Task: estimate the r²SCAN+rVV10 result for bis(cyclopentadienyl)dimethylhafnium adsorbed on a full inhibitor layer of butanethiol (bound by BuSH → C4H9S* + ½ H2; 6.1 per nm²), less one molecule per cell, on clean W(110) (1.48 nm² cell) (remark: the reference layer relaxed to a lower form).
Answer: closest H···H contact between the adsorbed molecule and the inhibitor layer 2.21 Å, z(Hf, precursor) − z(top heavy atom, undisturbed layer) 3.0 Å and net Bader charge of the adsorbed molecule 0.01 e